Computed values

compound & symmetry & system & functional & remark & result \\
\hline
ZrHfO4 & P-1, No. 2 & Cu replacing Hf (CuHf), chemically ordered alloy & r²SCAN with HSE06 band edges & such peaks were too low in GaN; this method missed its lab check on levels & emission peak if radiative (electron capture at charge -1) 2.53 eV \\
monoclinic HfO2 & - & interstitial Ru (Ru_i) & r²SCAN with HSE06 band edges & a lower state may be missing; such peaks were too low in GaN & emission peak if radiative (electron capture at charge +2) 0.98 eV \\
4H-SiC & P6_3mc, No. 186 & K replacing C (KC), Wyckoff 2b site, 4-fold coordinated by Si, mean neighbour distance 1.88 Å & r²SCAN with HSE06 band edges & a lower state may be missing; such peaks were too low in GaN & emission peak if radiative (electron capture at charge +2) 1.53 eV \\